First-principles data

Formula	System	Functional	Remark	Lowest principal static permittivity	Middle principal static permittivity	Highest principal static permittivity
SrZrO3 (perovskite, 8 f.u.) with Nb-for-Zr substitution (×2) and Sr vacancy (×1)	lowest-energy config. found, stress = 0, SG P1, pseudocubic a ≤ b ≤ c, single domain, 0 K, const. strain	DFT (PBEsol)	the same calculation in r2SCAN+rVV10 missed its lab check; the cell is polar, so this may be a frozen ferroelectric's response	48.6	60.9	66.1